Computed values

When Ta₄Nb₅ (P3̄m1) is calculated with SevenNet-0 (machine-learned potential), the shear modulus (Hill average) is 9.16 GPa, the Young's modulus (Hill average) is 27.04 GPa, the elastic constant C11 is 195.4 GPa, the elastic constant C12 is 174.6 GPa, the elastic constant C13 is 183.6 GPa and the elastic constant C33 is 193.3 GPa. We ran optB88-vdW on silicon diselenide (P3̄m1) and found that its shear modulus (Hill average) is 24.43 GPa, its Young's modulus (Hill average) is 60.60 GPa, its elastic constant C11 is 146.0 GPa, its elastic constant C12 is 35.10 GPa and its elastic constant C13 is 10.97 GPa. We ran GGA-PBEsol on lithium tin trichloride (P1) and found that its shear modulus (Hill average) is 5.12 GPa, its Young's modulus (Hill average) is 13.62 GPa, its Poisson's ratio (Hill average) is 0.330, its longitudinal speed of sound in a polycrystal is 2.679 km/s and its transverse speed of sound in a polycrystal is 1.350 km/s. When MnCoAl (I4mm) is calculated with PET-OMat-S (machine-learned potential) (remark: doubtful: it relaxed to a cell whose proportions differ from the given one's by over 8%), the shear modulus (Hill average) is 67.40 GPa, the Young's modulus (Hill average) is 172.3 GPa, the elastic constant C11 is 172.9 GPa, the elastic constant C12 is 98.78 GPa, the elastic constant C13 is 111.7 GPa and the elastic constant C33 is 177.7 GPa.